According to r2SCAN+rVV10, aniline adsorbed on amorphous SiO₂ with Si-bound CH₃ groups at an areal density of 4.1 nm⁻² (slab cell with a surface area of 1.45 nm²) (remark: one patch of a glass that a learned potential made; the slab may have a lower form) has a nearest-neighbour distance from the molecule's H to surface O of 2.39 Å and a q_Bader of the adsorbed molecule of 0.03 e.